Computed values

amorphous InGaZnO4 generated with a cooling rate of 270 K/ps, O atom (bonded to 2 In and 1 Zn at 1.86 to 2.08 Å), melt-quench model no. 2, without defects by r²SCAN with semicore states (remark: such values missed their lab check; a learned potential made the glass) -> ¹⁷O NMR quadrupolar coupling parameter C_Q 4.66 MHz